First-principles data

Within r2SCAN+rVV10, Ga substituting for Mg in post-perovskite MgGeO3 [Cmcm] (1 in 6) is found to have a net spin moment of the cell of 0.926 μB and a largest spin moment on one atom of 0.417 μB.
A S dopant on a F site (site 3 of 3) in monoclinic F8Ge2Sn [C2/m, monoclinic] (1 of 24 replaced) was studied in MS1, where its net spin moment of the cell equals 1 μB and its largest spin moment on one atom equals 0.307 μB.